DFT results

O2Ra (C2/m, no. 12) by GGA-PBEsol → volume 17.4 Å3/atom
CNbRuTa (P-6m2, no. 187) by SCAN+rVV10 → volume 13.6 Å3/atom
ZrSn2O6 (P-31m) by PET-MAD-S 1.6 (machine-learned potential) → lowest optical-branch frequency at the BZ center (negative for an imaginary mode) 103.5 cm^-1, κl,avg (300 K) 16.97 W/(m K), κL perpendicular to c at 300 K 17.91 W/(m K), c-axis κ_lat at 300 K 15.10 W/(m K), orientation-averaged phonon thermal conductivity at 300 K for isotopically pure material 17.47 W/(m K)
As2Ca3La3PS3 (Cm, no. 8) by LDA → volume 24.8 Å3/atom
Au2Se3Si (Cmc21, no. 36), in the Au2SiS3 lattice by HSE06+D3 (remark: without LO-TO splitting) → highest optical phonon frequency at Γ 469 cm^-1
N8Si3Sn3 (R-3m, no. 166) by GGA-PBEsol → lowest optical-branch frequency at the BZ center (negative for an imaginary mode) 164.1 cm^-1, average electronic part of the relative permittivity 6.993, static refractive index n(0) averaged over directions 2.644
FeInPt2 (P4/mmm, no. 123) by PET-OMat-S (machine-learned potential) (remark: not the ground state) → E_form -0.26 eV per atom
Pb3SSeTe (P3m1, no. 156) by PET-OMat-S (machine-learned potential) → lowest optical-branch frequency at the BZ center (negative for an imaginary mode) 16.97 cm^-1
Mo3Ni (Pm-3n, no. 223), in the Ta3Ni lattice by LDA → magnetization M 0.00 Bohr magnetons per atom
Ag3Al4In2Li3Se12 (I-4, no. 82) by r²SCAN → highest Γ-point phonon frequency of the simulation cell 382.5 cm^-1, ΔH_mix relative to Ag3InAl2Se6 (I-4) and Li3InAl2Se6 (I-4) -2.264 meV atom⁻¹
Ag2Te4VZn (I-4, no. 82) by r²SCAN → magnetization M 0.12 Bohr magnetons per atom
Ge2IrLaSi (I4mm, no. 107) by GGA-PBEsol → N(E) within ~0.2 eV of EF 0.327 states/eV per atom, arithmetic mean of the Voigt and Reuss shear moduli 60.19 GPa, Young's modulus (Voigt–Reuss–Hill average) 154.6 GPa, elastic tensor component C11 210.0 GPa, elastic tensor component C12 62.50 GPa, elastic tensor component C13 85.09 GPa